{"compound": "MoHCp(CO)3 adsorbed on Mo(110) precovered with 11.4 H per nm²", "system": "1.75 nm² surface supercell", "method": "RPBE//rev-vdW-DF2", "remark": "the same calculation in rev-vdW-DF2 missed its lab check on clean surfaces; it may split as it lands; an adsorbed state may be short-lived", "E_ads − E_ads(clean surface), positive if weaker [eV]": 1.18}